First-principles data

crystal	case	functional	remark	classical activation energy for hole capture at charge -1, from the CC diagram [eV]
gallium(III) nitride	defect pair of Fe replacing Ga and Zn replacing Ga (Fe_Ga–Zn_Ga), total magnetic moment 4 μB for q = 0 and 5 μB for q = -1, metastable configuration at q = 0	DFT-r2SCAN	from an extrapolated curve; such barriers missed their lab check, and real ones can be far lower	0.07